crystal & space group & system & theory & remark & result \\
\hline
C₄H₁₀Br₂CuN₁₀ & No. 2 & - & r2SCAN+D3(BJ) & - & maximum local spin moment 0.577 μ_B \\
MnIr3O8 & R-3m & +2% uniaxial strain along [11-20], other dimensions held & HSE & doubtful: the cells may be in different spin or electronic states, so their differences needn't come from the stated change & maximum local spin moment 3.447 μ_B \\
SrFeAlSe₄ & No. 125 & - & HSE & - & maximum local spin moment 3.853 μ_B \\
MnSnCl₆ & No. 149 & - & WC & not the ground state & maximum local spin moment 4.236 μ_B \\
A-type Tb₂O₃ & - & -1% equibiaxial strain in (0001) & r²SCAN & - & maximum local spin moment 5.838 μ_B; E_strained − E_unstrained 2.636 meV atom⁻¹; mean in-plane stress σ_∥ (positive = tensile) -2.953 GPa \\
SrBiFeTiO₆ & No. 146 & - & MS2 & not the ground state & maximum local spin moment 0.854 μ_B \\
Ti5Rh4Co & P4/mmm & - & rMS-RPBEl & doubtful & maximum local spin moment 1.195 μ_B \\
MnRe₂O₈ & No. 164 & - & HSE & not the ground state & maximum local spin moment 4.357 μ_B \\